Computed values

## the gas-phase ligand exchange Sc(N(CH3)2)3 + SiH2Cl2 → Sc(N(CH3)2)2Cl + SiH2ClN(CH3)2
ωB97X-D3(BJ) results
distance between the newly bonded Sc and Cl atoms in the first product: 2.35 angstrom
BO_Mayer(Sc–Cl) of the new bond in product 1: 0.95
Hirshfeld charge of Sc in the first product: 0.68 e
length of the newly formed Si–N bond in the second product: 1.70 angstrom
MBO(Si–N) for the new bond in the second product: 1.21
Hirshfeld charge on Si in the second product: 0.36 e

## a-GaZnO (Ga:Zn = 2:1), O atom (bonded to 2 Ga and 1 Zn at 1.83 to 1.92 Å), pristine structure from quench run 4
r2SCAN meta-GGA results
remark: such values missed their lab check; a learned potential made the glass
¹⁷O NMR quadrupolar coupling parameter C_Q: 3.07 MHz
quadrupole asymmetry parameter η: 0.22

## aqueous cleavage of the Si-O bond of Si-OH at a bridgehead of the cage Si(OSiH2O)3SiH (a cluster model of SiO2) by H3PO4, associative pathway, 3 additional explicit waters, etchant concentration 1 mol/L
r²SCAN-D4/SMD//B3LYP-D4 results
remark: this method missed its lab check
complexation free energy at 25 °C (reactant complex minus separated reactants): 16.9 kJ mol⁻¹
G_rel of the 1st TS (forming Si–O bond, 25 °C, zero at separated reactants): 58.2 kJ mol⁻¹
relative Gibbs energy of intermediate 1 (adduct, 25 °C, separated reactants = 0): 46.9 kJ mol⁻¹
Gibbs energy ΔG of the 2nd intermediate (addition complex) relative to the infinitely separated reactants at 25 °C: 58.2 kJ mol⁻¹
ΔG‡ for Si-O bond cleavage via TS3 measured from the separated reactants at 25 °C: 62.6 kJ mol⁻¹
product-complex free energy at 25 °C, referenced to the free reactants: 11.4 kJ mol⁻¹

## gas-phase abstraction Rh(MeCp)(chd) + OH → Rh(cyclo[CH2CHCHCHCHCH])(MeCp) + H2O, chd: 1,3-cyclohexadiene
ωB97X-D3(BJ) results
Δ_rS(298 K, 1 bar): 19.8 J/(mol K)
zero-point energy correction to the reaction enthalpy: -2.1 kJ mol⁻¹

## amorphous InGaZnO4, O atom (bonded to 4 Zn; 2.86 Å from the defect) at an O vacancy with one H 4.0 Å away (charge -1; as H on metal; the missing O was bonded to 1 In, 1 Ga and 1 Zn; the metals nearest to the vacant site are Ga at 1.4 Å, In at 1.7 Å, Zn at 2.2 Å, Zn at 3.3 Å and In at 3.5 Å)
r2SCAN meta-GGA results
remark: not checked against measurements; a learned potential made the glass; metals trap two of the electrons, and in HSE06 such forms are almost never as stable as charge +1; without the cell's charged background, about 0.2 eV higher per unit of positive charge; with the core hole its sign may differ
initial-state O 1s binding energy relative to the average for oxygen in the defect-free film: 0.24 eV
initial-state O 1s core-level shift (CLS) from the same atom's binding energy in the pristine structure: 0.45 eV

## CCHCHCHCO(ads) → CHCHCHC(ads) + CO(ads) on Ir(100)
r²SCAN+rVV10//rev-vdW-DF2 results
remark: the same calculation in rev-vdW-DF2 missed its lab check
barrier height from the adsorbed reactant to the transition state: 0.16 eV

## bare TiN(100), C atom (bonded to 3 H and C) of intact adsorbed HNEtMe, coverage 0.86 per nm²
PBEsol ΔSCF on r²SCAN+rVV10 geometries results
remark: not checked against measurements; the hole is probably overscreened in this small cell
core-level C 1s binding-energy shift (relative to C bonded to 3 H and C in gaseous HNEtMe, after adding the adsorbate-free surface's work function): -1.48 eV

## first intermediate in the aqueous cleavage of the Hf-O bond of Hf(OSiH3)2(OH)-OSiH3 (a cluster model of a silicate of Hf) by HF, 3 further explicit waters, etchant at 1 mol/L, a path on which the metal first binds the new group; at this point: with the bond whole and a new group other than water on the metal
ωB97M-V/SMD//B3LYP-D4 results
WBI of the Hf–O bond to the leaving group: 0.61
central Hf atomic charge (IAO): 1.75 e
IAO charge q(O) of the leaving atom: -0.98 e
Hf–F Wiberg index for the newly created bond: 0.65

## cyclo[CCCHCHCH] adsorbed on Si-terminated PtSi(011) (axes b < a < c) precovered with 12.7 Pt per nm², supercell area of 1.58 nm²
optB88-vdW//rev-vdW-DF2 results
remark: the same calculation in rev-vdW-DF2 missed its lab check on clean surfaces; the surface itself rearranges; the layer rearranges into a lower form than its reference; the layer is metastable
reaction energy of formation from gaseous CH₄ and gaseous H₂: 6.50 eV
change in adsorption energy relative to the clean surface (positive = weaker binding): 0.51 eV

## m-ZrO₂, interstitial germanium diffusion, path: the lowest for long-range travel within one plane, charge 0
HSE06 hybrid DFT results
remark: a rival form or path lies close; not checked against measurements
lowest principal value of the elastic dipole difference, saddle point minus orientation-averaged ground state (positive = expansive): -3.2 eV
ΔP_2 (ΔP_1 ≤ ΔP_2 ≤ ΔP_3), principal values of the saddle-point elastic dipole minus the orientation-averaged ground-state dipole, positive = expansive: 4.9 eV
largest eigenvalue of ΔP_ij = P_ij(saddle) − ⟨P_ij(ground state)⟩ averaged over orientations (positive for lattice expansion): 27.3 eV

## gas-phase dissociative electron attachment e⁻ + Fe(C2Me2)(CO)4 → Fe(C2Me2)(CO)3⁻ + CO, C2Me2: 2-butyne
ωB97M-V//ωB97X-D3(BJ) results
remark: not checked against measurements; the double hybrid and the other functionals disagree
thermodynamic threshold energy at 0 K: -0.75 eV

## SrF₂ surface with (111) orientation, top Sr atom (originally bonded to 7 F) carrying 2 acnac (the surface has 2 F fewer; acnac = 4-iminopent-2-en-2-olate), 1.29 nm² supercell
r²SCAN+rVV10 results
Sr Bader charge: 1.71 e
total net charge on the ligands (Bader): -1.68 e
outward displacement of the Sr atom: 0.08 angstrom
shortest bond distance from the Sr atom to the surface: 2.43 angstrom
number of bonds anchoring the strontium atom to the surface that remain: 5

## a-InGaO (In:Ga = 3:1), O atom (bonded to 3 In and 1 Ga; 2.44 Å from the defect) at interstitial H (charge -1; as H on metal; nearest metals In at 1.9 Å, In at 1.9 Å, In at 2.4 Å, In at 3.1 Å and In at 3.2 Å)
r2SCAN meta-GGA results
remark: such values missed their lab check; a learned potential made the glass; usually not the lowest form at this charge
¹⁷O NMR quadrupolar coupling parameter C_Q: -3.67 MHz
quadrupole asymmetry parameter η: 0.31

## protonolysis reaction ScCl₃(g) + CH₃CH₂OH(g) → Sc(CH₃CH₂O)Cl₂(g) + HCl(g)
ωB97X-D3(BJ) results
Δ_rS(298 K, 1 bar): 2.7 J/(mol K)
zero-point energy correction to the reaction enthalpy: -11.0 kJ mol⁻¹

## ordered Ga₀.₈₇₅Al₀.₁₂₅As in F4̄3m, tantalum substituting for aluminum, chemically ordered alloy
HSE06 hybrid DFT results
zero-phonon line for electron capture in charge state +1: 0.86 eV
Franck-Condon shift d_FC for capture of an electron by a center of charge +1: 0.09 eV
emission peak energy for radiative electron capture in charge state +1: 0.78 eV
PL band width W(300 K) for electron capture by the +1 state: 0.16 eV

## Si₃N₄ on the polar planes of GaN, Si atom (bonded to 4 N at 1.72 to 1.82 Å; 3.0 Å from the defect's centre; 4.1 Å into the amorphous Si3N4 from the interface at the Ga face (0001) of GaN) at an N vacancy (charge +3; 5.1 Å into the amorphous Si3N4 from the interface at the Ga face (0001) of GaN) in a stack
HSE06 hybrid DFT results
remark: one small model of the interface; includes a wider rearrangement of the stack; a lower structure may be missing
Si IAO charge (ground state): 1.47 e

## reaction Al(EtCp)I2* → Al(EtCp)I* + I* on Al/Ir-terminated IrAl(110)
harmonic transition-state theory on optB88-vdW//rev-vdW-DF2 results
remark: the same calculation in rev-vdW-DF2 missed its lab check on barriers; an adsorbate's ring lies on the surface, and has nearly left its metal; DFT didn't follow the whole path
log10 of the rate constant of the forward reaction in s⁻¹ at 200 °C: 11.8
log10 of the rate constant of the forward reaction in s⁻¹ at 300 °C: 11.9
log10 of the rate constant of the forward reaction in s⁻¹ at 400 °C: 12.0
log10 of the reverse rate constant in s⁻¹ at 300 °C, per site at unit coverages: 8.7

## reaction Si₂H₆* + Br* -> SiH₃SiH₂* + HBr* on silicon-terminated Mo₃Si(110) precovered with 7.4 Br/nm², supercell area of 1.35 nm²
optB88-vdW//rev-vdW-DF2 results
remark: not checked against measurements; the layer rearranges into a higher form than its reference, and a lower one may exist; an adsorbed state may be short-lived
Δ_rE for separately adsorbed species: 0.36 eV

## 4H-SiC in P6₃mc, magnesium substituting for silicon complexed with scandium substituting for silicon, 4H polytype, charge +1, spin 2, on the hexagonal site of Si and the quasi-cubic site of Si, about Cs symmetry, nucleus: C with 3 Si at 1.86 to 1.88 Å and 1 Sc at 2.16 Å, with the most spin
HSE06 hybrid DFT results
remark: the ground state is unsure
A(¹³C) principal value (smallest in magnitude): 1.24 MHz
¹³C hyperfine principal value A_2 (intermediate in magnitude): 1.48 MHz
largest-magnitude principal component of the carbon-13 HFC tensor: 43.0 MHz
core-polarization contribution to the ¹³C isotropic hyperfine coupling constant: -15.9 MHz

## intermediate complex in the ligand exchange HfF₄ + BCl₃ → HfClF₃ + BCl₂F in the gas phase, singlet state, old and new bonds both present
ωB97X-D3(BJ) results
length of the Hf–F bond that is cleaved in the reaction: 2.31 angstrom
Mayer bond order for the hafnium–fluorine bond that undergoes cleavage in the reaction: 0.25
length of the B–Cl bond that is cleaved in the reaction: 1.90 angstrom
Mayer bond order for the boron–chlorine bond that undergoes cleavage in the reaction: 0.92
Hf-Cl internuclear distance for the bond formed in going from reactants to products: 2.68 angstrom
Mayer bond order (MBO) of the Hf–Cl bond created during the reaction: 0.43

## oxygen ingress at the (111) face of platinum, most weakly bound O adatom at a coverage of 10.6 atoms/nm² (5 per cell), the rest remaining adsorbed, from its most stable surface site to its most stable subsurface site within 2.15 Å of the surface
RPBE on rescaled rev-vdW-DF2 geometries results
remark: not checked against measurements; the layer reconstructs the surface, and other reconstructions may be lower
overall classical barrier height (ZPE excluded): 1.79 eV

## cubic SrTiO₃ (Pm-3m) with a 12.5% Si fraction on the Ti sublattice (2.1×10²¹ cm⁻³), periodic dopants in charge state q = 0, undoped lattice parameters from r2SCAN, w/o SOC
TASK on r²SCAN geometries results
remark: not checked against measurements
valence-band shift ΔE_v relative to the undoped crystal, aligned at the host cores: 0.125 eV
Bloch character retained by the valence band edge: 98 %
percentage contribution of silicon to the valence band maximum (VBM): 0.0 %
change in CBM energy due to doping, with the host atom cores as reference: 0.025 eV
Bloch character retained by the conduction band edge: 70 %
projection of the CBM state onto Si: 0.0 %

## clean Mo(110) surface, band of the umbrella of CH3 bonded to two Mo and Pt (mixed with the umbrella of CH3 bonded to Pt; 2 modes per cell) at the reacting site after the step Pt(MeCp)Me3 → Pt(MeCp)Me2* + Me*, 1.1 nm² surface cell
DFT (PBEsol) results
remark: such values missed their lab check in r2SCAN+rVV10; other bonds also changed, which the equation doesn't show; the product may have lower forms
intensity-weighted band center in the harmonic approximation: 1130 cm-1

## CoSi₂ in Fm3̄m, fluorite-type, (001)[110] shear at a fixed equitriaxial tension of 2 GPa, other stresses relaxed, stresses and strains counted from the hydrostatic state
r2SCAN meta-GGA results
remark: past the first instability in r2SCAN
minimum eigenvalue of the acoustic tensor at 14% shear strain: -10.4 GPa